CaNiLiGa (R3m) by DFT-r2SCAN (remark: without LO-TO splitting) → maximum zone-center phonon frequency (no LO-TO splitting) 408 cm^-1
Sr4Sb2O (I4mm), +2.4% biaxial strain parallel to (001), zero out-of-plane strain by DFT-r2SCAN (remark: without LO-TO splitting) → maximum zone-center phonon frequency (no LO-TO splitting) 258 cm^-1